| compound | symmetry | system | method | remark | result |
|---|---|---|---|---|---|
| rhombohedral GeNb$_2$O$_6$ | R3m, No. 160 | - | DFT (r2SCAN) | - | electron effective mass m* 3.50 mₑ |
| monoclinic Ni(H$_2$PO$_4$)$_2$·2H$_2$O | P2$_1$/c, No. 14 | - | r²SCAN+U+rVV10 | - | cell volume per atom 8.6 Å3/atom |
| RhGa3 | Cmcm | - | DFT (r2SCAN) | - | volume-normalized absorption cross section of a small nanosphere in water (400–700 nm) 10 μm²/μm³; volume-normalized absorption cross section of a small nanosphere in water (700–1350 nm) 4.1 μm²/μm³ |
| monoclinic Au$_3$InSn | P2$_1$/m, No. 11 | - | DFT (r2SCAN) | - | average partial charge on gold by Bader partitioning -0.52 e; average partial charge on indium by Bader partitioning 0.79 e; average partial charge on tin by Bader partitioning 0.78 e |
| monoclinic GeNi$_3$S$_2$Se$_2$ | C2, No. 5 | - | DFT (r2SCAN) | - | electric field gradient (EFG) V$_{zz}$ at sulfur nuclei 10.4 ×10²¹ V/m²; EFG asymmetry (S) 0.07; modulus of the sulfur nuclear quadrupole coupling e²Qq/h 17.5 MHz; frequency of the uppermost S NQR line 8.77 MHz |
| cubic InIr$_4$Sb$_{12}$ | Im-3, No. 204 | 193Ir Mössbauer spectrum | DFT (r2SCAN) | - | Ir isomer shift δ (vs. Ir metal) -0.55 mm/s |
| triclinic CoF$_6$Fr$_3$ | P-1, No. 2 | - | r²SCAN+U | - | cell volume per atom 22.0 Å3/atom |
| monoclinic As$_2$GaS$_3$Sc$_6$ | C2/m, No. 12 | - | DFT (r2SCAN) | - | number of 4s electrons per arsenic atom in filled states 1.6; band center ε_4s − E$_F$ of occupied As states -11.48 eV; number of 4p electrons per arsenic atom in filled states 4.0; band center ε_4p − E$_F$ of occupied As states -3.30 eV; number of 3p electrons per sulfur atom in filled states 4.8; band center ε_3p − E$_F$ of occupied S states -5.16 eV |
| rhombohedral Mo$_4$Ti | R-3m, No. 166 | - | DFT (r2SCAN) | - | electric field gradient (EFG) V$_{zz}$ at titanium nuclei 0.20 ×10²¹ V/m²; EFG asymmetry (Ti) 0.00; modulus of the titanium nuclear quadrupole coupling e²Qq/h 1.20 MHz; frequency of the uppermost Ti NQR line 0.258 MHz |
| orthorhombic Au$_2$Pd$_3$Ta | Cmmm, No. 65 | - | DFT (r2SCAN) | metallic, and in good metals electrons carry most of the heat | Pugh ratio (K/G) 2.76; speed of sound (longitudinal) 4.29 km/s; shear sound velocity 2.12 km/s; average sound speed v$_{avg}$ 2.38 km/s; T$_D$ 281 K; minimum lattice thermal conductivity 0.75 W/(m·K) |
| monoclinic CuF$_5$Tl | C2/c, No. 15 | - | r²SCAN+U | - | magnetic moment per atom 0.00 μB/atom |
| orthorhombic Fe$_2$Pd$_3$ | Cmcm, No. 63 | - | DFT (r2SCAN) | - | on-site magnetic moment m_Fe 3.42 Bohr magnetons |
| orthorhombic Ni$_2$Zn | Pnma, No. 62 | - | DFT (r2SCAN) | - | formation enthalpy -0.14 eV per atom |
| triclinic CrMnO$_{12}$V$_4$ | P1, No. 1 | - | r²SCAN+U | - | energy above hull (E$_{hull}$) 46 meV atom⁻¹; calculated density 3.45 g/cc |
| tetragonal Ge$_4$La$_2$Pt$_3$Zr | P-4m2, No. 115 | - | DFT (r2SCAN) | - | bulk modulus 124 GPa |
| tetragonal GaMn$_3$Ti$_4$ | P4/mmm, No. 123 | - | DFT (r2SCAN) | - | ε$_2$ at 0.5 eV excluding the intraband (Drude) term 32; ε$_2$ at 0.75 eV excluding the intraband (Drude) term 27; ε$_2$ at 1 eV excluding the intraband (Drude) term 30; ε$_2$ at 1.25 eV excluding the intraband (Drude) term 31; ε$_2$ at 1.5 eV excluding the intraband (Drude) term 32; ε$_2$ at 2 eV excluding the intraband (Drude) term 27 |